Simulation summary

With r2SCAN, we obtain for hexagonal Zr2BAs (P6_3/mmc) an E_f of -0.99 eV atom⁻¹.
With r²SCAN+D4, we obtain for monoclinic Se2O5 (diselenium pentoxide) (P2_1/c) an E_f of -0.57 eV atom⁻¹. Experiment gives Se2O5 (P21/c) a formation enthalpy of -97.6 kcal/mol (298 K).
With r²SCAN+rVV10, we obtain for CsCl-type cesium fluoride (Pm-3m) an E_f of -2.87 eV atom⁻¹. Experimentally, CsF (B1, Fm-3m) has a formation enthalpy of -554.7 kJ/mol, or -2.875 eV/atom (298.15 K).
With r2SCAN, we obtain for orthorhombic Mg2Ni4Cr3Mo3O24 (Amm2) an E_f of -1.95 eV atom⁻¹.
With HSE06, we obtain for Ba2HfO4 (I4/mmm) an E_f of -3.23 eV atom⁻¹.
With r2SCAN, we obtain for RuSi2 (P4/mmm) an E_f of -0.41 eV atom⁻¹. In experiments on RuSi2 (phase not stated), the formation enthalpy is -16 kcal/mol (298 K).
Calculations on BiPd3Te2 (P63/mmc) with r²SCAN+rVV10 yield an E_f of -0.36 eV atom⁻¹.
Calculations on tetragonal CuAu2O4 (I4_1/a) with HSE06 yield an E_f of -0.13 eV atom⁻¹.
Calculations on tetragonal ScSbTe (P4/nmm) with r2SCAN yield an E_f of -0.97 eV atom⁻¹.
With r²SCAN+rVV10, we obtain for Ag2GeTe3 (Cc) an E_f of -0.05 eV atom⁻¹.
With r²SCAN+rVV10, we obtain for Pb4MgSeS4 (I4/m) an E_f of -0.83 eV atom⁻¹.
Calculations on orthorhombic Tl2S5 (thallium pentasulfide) (P2_12_12_1) with r²SCAN+rVV10 yield an E_f of -0.20 eV atom⁻¹.